Calculated properties

When Ga3NPAs in Cm (under biaxial strain of +1% in the (001) plane) is calculated with PBE, the density of states within about 0.4 eV of the Fermi energy is 0.027 states/eV per atom.
We ran LDA on WMo2ReSe8 in P-6m2 (remark: doubtful: the average over energy may be far from the value at the Fermi level itself, and can even change the other way) and found that its density of states within about 0.4 eV of the Fermi energy is 0.251 states/eV per atom.
We ran PBEsol on Hf3ZrNb2N6 in P3m1 (-3% biaxial strain in the (0001) plane) and found that its density of states within about 0.4 eV of the Fermi energy is 0.324 states/eV per atom.
We ran LDA on La5Si3 in I4/mcm and found that its density of states within about 0.4 eV of the Fermi energy is 0.910 states/eV per atom.
When Ru5Si3 in Pbam is calculated with LDA, the density of states within about 0.4 eV of the Fermi energy is 0.711 states/eV per atom.
When FeCo3S8 in R-3 is calculated with LDA (VWN), the density of states within about 0.4 eV of the Fermi energy is 0.616 states/eV per atom, the spin polarization ratio near the Fermi energy is 18.35 % and the maximum local spin moment is 0.469 Bohr magnetons.
We ran PBEsol on HfMo5CN5 in P3m1 and found that its density of states within about 0.4 eV of the Fermi energy is 0.397 states/eV per atom.
We ran LAK on Mn in Fmmm and found that its density of states within about 0.4 eV of the Fermi energy is 1.070 states/eV per atom and its maximum local spin moment is 3.051 Bohr magnetons. Experimentally, Mn (α, I-43m) has an ordered moment of 1.99 μB (for Mn, site II, noncollinear antiferromagnetic state, Freeman-Watson form factor, neutron diffraction).
We ran PBE on Ti2TaNbO8 in Pm (under biaxial strain of +0.8% in the (100) plane) (remark: doubtful) and found that its density of states within about 0.4 eV of the Fermi energy is 0.477 states/eV per atom.
We ran PBE on W6PtAl in P-4m2 and found that its density of states within about 0.4 eV of the Fermi energy is 0.649 states/eV per atom.
When Re3NbS5Se3 in P3m1 is calculated with optB88-vdW, the density of states within about 0.4 eV of the Fermi energy is 0.800 states/eV per atom.
When Ta2W2Se5Te3 in P3m1 is calculated with r2SCAN+rVV10 (remark: doubtful: the average over energy may be far from the value at the Fermi level itself, and can even change the other way), the density of states within about 0.4 eV of the Fermi energy is 0.383 states/eV per atom.
When delta-MoN in P63mc (+2.25% axial strain along [0001] at fixed cross-section) is calculated with PBE, the density of states within about 0.4 eV of the Fermi energy is 0.433 states/eV per atom and the uniaxial stress (tension positive) is 15.36 GPa.
When TaWMo2Se8 in P3m1 (under biaxial strain of -2% in the (0001) plane) is calculated with PBE+D3(BJ), the density of states within about 0.4 eV of the Fermi energy is 0.224 states/eV per atom, the strain-induced change in total energy is 11.84 meV/atom and the mean in-plane normal stress in the tension-positive convention is -4.718 GPa.
When NbTiSi4 in C2/m is calculated with LDA, the density of states within about 0.4 eV of the Fermi energy is 0.391 states/eV per atom.
When Rh2Ni3Al10 in P4/mmm (under biaxial strain of +3% in the (001) plane) is calculated with revPBE, the density of states within about 0.4 eV of the Fermi energy is 0.408 states/eV per atom.
We ran r²SCAN on CoNi3Si8 in I4/mmm (remark: doubtful) and found that its density of states within about 0.4 eV of the Fermi energy is 0.141 states/eV per atom.
When Cu6InAuS4 in R-3 ((10-10) biaxial strain, ε∥ = -1.5%, ε⊥ = 0) is calculated with PBEsol (remark: doubtful), the density of states within about 0.4 eV of the Fermi energy is 0.233 states/eV per atom.
When Nb4AlC3 MAX phase ((11-20) biaxial strain, ε∥ = -2.25%, ε⊥ = 0) is calculated with r²SCAN, the density of states within about 0.4 eV of the Fermi energy is 0.282 states/eV per atom, the strain-induced change in total energy is 23.61 meV/atom and the mean in-plane normal stress in the tension-positive convention is -13.45 GPa.
We ran LDA on VSn3S6Se2 in P2/m (under biaxial strain of +0.8% in the (001) plane) and found that its density of states within about 0.4 eV of the Fermi energy is 0.384 states/eV per atom, its spin polarization ratio near the Fermi energy is 40.21 % and its maximum local spin moment is 0.838 Bohr magnetons.
We ran PBE on HfNb2TiO8 in Cmm2 (+3% axial strain along [001] at fixed cross-section) (remark: doubtful) and found that its density of states within about 0.4 eV of the Fermi energy is 0.584 states/eV per atom.
When ordered Si3.5Ge1.5C2 in Cm (-1.5% uniaxial deformation along [001]) is calculated with PBE, the density of states within about 0.4 eV of the Fermi energy is 0.116 states/eV per atom, the strain-induced change in total energy is 1.396 meV/atom and the uniaxial stress (tension positive) is -2.079 GPa.
We ran RPBE on RbOs2O6 β-pyrochlore and found that its density of states within about 0.4 eV of the Fermi energy is 0.606 states/eV per atom.
We ran WC on CaMg14Nb in P-6m2 (-1.6% biaxial strain in the (0001) plane) and found that its density of states within about 0.4 eV of the Fermi energy is 0.608 states/eV per atom.